ZnAl₂GeN₄ [I4̄2m] by HSE06 -> computed least direct gap 4.28 eV